Computed values

Formula, Symmetry, Case, Theory, Remark, Result
"aminated monoclinic HfO2(001), with 3.8 bridging NH2 and 3.8 bridging OH per nm², after adding 3.8 HF per nm²", -, "one impact of a neutral 25 eV Ar atom, incident along the normal, on a line that passes 0.12 Å from F 0.3 Å above the top and 1.94 Å from Hf 0.8 Å below the top, slab at 0 K, depths below the host's highest atom, negative above it", r2SCAN molecular dynamics, "the total energy wasn't well conserved; one trajectory, not a mean", projectile kinetic energy at 70 fs 0.02 eV; projectile kinetic energy at 110.5 fs 0.94 eV; projectile kinetic energy at 160 fs 1.44 eV; projectile kinetic energy at 184 fs 1.46 eV; projectile kinetic energy at 206.5 fs 1.49 eV; projectile kinetic energy at 251.5 fs 1.56 eV
"m-ZrO2 (001) slab in vacuum (P21/c, 6 cation layers)", -, "(2×1) surface supercell, unpassivated, 1 Ca_Zr + 1 V_O per 54 Å², dopants in the top cation layer", r2SCAN on r2SCAN+rVV10 geometries, not checked against measurements, "doping energy per Ca atom, rock-salt CaO source and m-ZrO2 sink -0.579 eV per Ca; change in the vacuum level difference across the slab relative to the undoped slab (surface closer to the dopants minus surface farther away) -1.46 eV"
the aqueous cleavage of the Zr-O bond of Zr(OH)3-OZr(OH)3 (a cluster model of ZrO2) by HF, -, "no further explicit waters, etchant at 1 mol/L, a path on which the metal first binds the new group", ωB97M-V/SMD//B3LYP-D4, "this method missed its lab check; includes the metal's uptake of water; the metal may hold too few waters; forms with a further bridge, which can be much lower, were left out", ΔE_el(separated reactants → product complex) -68.8 kJ/mol
α-quartz SiO2, P3221, "Os on Si's site, charge -1, spin 3/2, about C2 symmetry, nucleus: Os with 4 O at 1.93 to 1.94 Å, part of the defect and with the most spin", DD-PBE0 on HSE06 geometries, "transition-metal guests' couplings missed their lab check; the orbital term is left out, and may be large; the isotropic part lacks core polarization", Os-189 anisotropic HFCC b (A∥ = a + 2b) -12.4 MHz
the reaction CH3CHCHC* → CH2CHCHC* + H* on Ir(100), -, -, optB88-vdW//rev-vdW-DF2, the same calculation in rev-vdW-DF2 missed its lab check, "intrinsic activation energy of the surface step, from the adsorbed reactant 0.66 eV"
trigonal divanadium nitride, P-31m, "vacancy-assisted Os migration, substituting for V, as a complex with a vacant V site", r2SCAN, not checked against measurements, binding energy of the solute–vacancy pair (positive values mean binding) 0.54 eV
the reactant complex of the gas-phase addition Mo((CH3)3CN)2Cl2 + H2O → Mo((CH3)3CNH)((CH3)3CN)(OH)Cl2, -, singlet, ωB97X-D3(BJ), -, H–O separation for the bond that undergoes scission in the reaction 0.97 Å; Mayer bond order of the reaction's scissile H–O bond 0.94; r_Mo–O (bond formed during the reaction) 2.32 Å; Mo-O Mayer bond order (bond formed by the reaction) 0.31; r_H–N (bond formed during the reaction) 3.70 Å; H-N Mayer bond order (bond formed by the reaction) 0.00
bare anatase TiO2(001), -, "etch step CHF3(g) → CF2 (near the surface, with no covalent bond to it) + F (on 1 Ti) + H (on 1 O), with the surface's Ti-O parted (CHF3 breaking its C-F bond), 1.28 nm² cell", r2SCAN+rVV10, "other bonds change too; the saddle covers only a later part of the step; the surface is metastable, as it has a lower form", interatomic F-C distance in the activated complex (bond cleaved by the reaction) 1.86 Å; lower bound on the magnitude of the transition-state imaginary frequency 511 cm⁻¹
pristine Mo(110) slab, -, "band of the skeletal bend at CH bonded to two C and two Mo (mixed with the skeletal bend at C bonded to two C, Mo and N; the higher in wavenumber of 2 such; one mode per cell) at the reacting site after the step aniline → NHPh* + H* (aniline dissociates at a bond to H), cell area 1.1 nm²", rev-vdW-DF2, such values missed their lab check in r2SCAN+rVV10; the product may have lower forms, wave number (harmonic) 538 cm⁻¹
rutile germanium dioxide, P42/mnm, "Tc atom occupying a Ge lattice site (TcGe), charge +1, spin 1, about C2h symmetry, nucleus: O with 1 Tc at 1.91 Å and 2 Ge at 1.91 Å, 1.91 Å from the atom with the most spin, mean of 2 alike", r2SCAN on HSE06 geometries, the ground state is unsure; in a test radical the isotropic part was over 25% off the all-electron value, ¹⁷O isotropic hyperfine coupling constant 1.73 MHz; ¹⁷O dipolar hyperfine coupling T (A∥ = a_iso + 2T) 2.65 MHz
the aqueous cleavage of the Si-N bond of Si(NHSiH3)2(NH2)-NH2 (a cluster model of silicon nitride) by H2PO4⁻, -, "3 further explicit waters, etchant at 1 mol/L, associative path", LC-ωPBE-D3(BJ)/SMD//B3LYP-D4, this method missed its lab check, ΔG‡ for Si-N bond cleavage via TS3 measured from the separated reactants at 25 °C -10.8 kJ/mol; Gibbs energy ΔG of the post-reactive complex relative to the reactants at infinite separation (25 °C) -59.5 kJ/mol
a-Ga-Zn-O (cation ratio Ga:Zn = 5:1), -, "Ga atom (bonded to 4 O; 2.50 Å from the defect) at an O vacancy (charge +2; the missing O was bonded to 2 Ga and 1 Zn; nearest metals Ga at 1.8 Å, Zn at 2.4 Å, Ga at 2.5 Å, Ga at 3.2 Å and Ga at 3.5 Å)", r2SCAN, "not checked against measurements; a learned potential made the glass; without the cell's charged background, about 0.2 eV higher per unit of positive charge; with the core hole its sign may differ", initial-state Ga 1s core-level binding energy shift relative to the Ga average in the defect-free film 0.32 eV; initial-state gallium 1s core-electron binding energy minus that of the same atom without the defect 0.26 eV
a-In-Ga-O (cation ratio In:Ga = 1:5), -, "Ga atom (neighbours O at 1.81, 1.84, 1.85 and 1.87 Å; nearest metal Ga at 3.01 Å; 4.33 Å from the defect) at an O vacancy with one H 2.8 Å away (charge 0; as H on metal; the missing O was bonded to 1 In and 2 Ga; the metals nearest to the vacant site are Ga at 2.1 Å, In at 2.2 Å, Ga at 2.6 Å, In at 2.8 Å and Ga at 3.2 Å)", HSE06 on r2SCAN geometries, not checked against measurements; a learned potential made the glass; this method's Ga and In couplings were 30 to 70% too small in two measured radicals; the isotropic part lacks core polarization; this form is never the stable one in HSE06, isotropic hyperfine coupling a_iso of gallium-69 49.8 MHz; ⁶⁹Ga principal HFCC (smallest in magnitude) 47.8 MHz; ⁶⁹Ga hyperfine tensor eigenvalue of second-largest magnitude 48.1 MHz; ⁶⁹Ga hyperfine tensor eigenvalue of greatest magnitude 53.4 MHz
Si52N56H16 supercell representing Si-rich amorphous SiN:H with 13 at% H, -, "reaction Si-H + HCl → Si-Cl + H2 of one molecule with one Si-H bond, at the bond giving the lowest saddle point located", r2SCAN on r2SCAN+rVV10 geometries, "barely checked against measurements; the glass is a bond-switching model; probably about 0.2 eV too low, to judge by coupled cluster on molecules; the molecule may have easier ways to react", E_act with respect to the molecule's most favorable state next to the bond 0.57 eV
amorphous In-Ga-Zn oxide (In:Ga:Zn = 4:2:3), -, "O atom (bonded to 4 Zn; 3.37 Å from the defect) at an O vacancy with one H 2.7 Å away (charge -1; as H on metal; the missing O was bonded to 1 In, 1 Ga and 1 Zn; the metals nearest to the vacant site are Zn at 1.8 Å, In at 1.8 Å, In at 2.8 Å, In at 2.9 Å and Ga at 3.1 Å)", LAK on r2SCAN geometries, "such values missed their lab check; a learned potential made the glass; metals trap two of the electrons, and in HSE06 such forms are almost never as stable as charge +1", C_Q(¹⁷O) -2.95 MHz
Pca21 Hf0.5Zr0.5O2 with Se replacing 6.25% of the anions, -, "mechanically free, single SQS configuration Hf16Zr16O60Se4, uniform polarization flip, spacer layers turn polar and polar layers turn into spacers", r2SCAN+rVV10, -, mean anion displacement relative to the cations 0.576 Å; anion effective charge Z_eff averaged over its displacement -1.96 e